crystal, symmetry, system, functional, remark, electron affinity (EA) [eV], experimental value
rhombohedral Al3Ga2AsSb4 (11-20), R3m, 4.3 Å thick layer, PBEsol+D3, -, 3.6, -
rhombohedral GeSb2Te4, R3m, "ultrathin sheet, 1-layer-thick film", optB86b-vdW, doubtful, 5.1, -
orthorhombic Sr3As4 (0 1 0), Fdd2, 4.4 Å thick layer, HSE06@PBE, -, 2.1, -
argutite (GeO2), -, "(1 1 0) face, 15.9 Å thick layer", DFT-PBEsol, -, 6.7, -
orthorhombic Al2GaAs3 (1 0 0), Imm2, 6.0 Å thick layer, DFT-PBEsol, -, 5.1, -
trigonal TiPI, P3m1, "ultrathin sheet, 2 monolayers", DFT-HSE06, "doubtful: the step to a band edge, which was taken from another method's bands, may not hold here", 3.6, -
Al2O3, -, "(0001) film, about 11 Å thick, with Y for the outermost Al", DFT-PBE, -, 1.2, -
rhombohedral InF3 (11-20), R-3c, 13.5 Å thick layer, DFT (LDA), -, 7.2, -
rhombohedral Pb2CGe (11-20), R3m, 4.1 Å thick layer, DFT-PBEsol, -, 4.0, -
orthorhombic Y2O3 (0 1 0), Pccn, 12.1 Å thick layer, DFT-r2SCAN, -, 1.5, Y2O3 (Ia-3): electron affinity 1.84 eV
tetragonal HfGeO4 (0 0 1), I4_1/a, 7.9 Å thick layer, DFT-PBEsol, -, 4.0, -
orthorhombic Sb2Se3, Pnma, "sheet, 1 layer", rVV10, -, 4.7, Sb2Se3 (Pnma): electron affinity 4.15 eV
baddeleyite-type TiO2 (0 0 1), P2_1/c, 4.9 Å thick layer, DFT-PBE, -, 4.7, "TiO2 (rutile, P42/mnm): electron affinity 3.9 eV (approximate)"
Nb2AsP, Imm2, "(010) surface, 3.4 Å film", DFT (LDA), -, 5.1, -
orthorhombic SnZnN2 (1 0 0), Pca2_1, 11.8 Å thick layer, PBE+D3(BJ), -, 5.0, -
tetragonal GeSc2Te4 (1 0 0), I-4m2, 5.8 Å thick layer, DFT-PBEsol, -, 4.3, -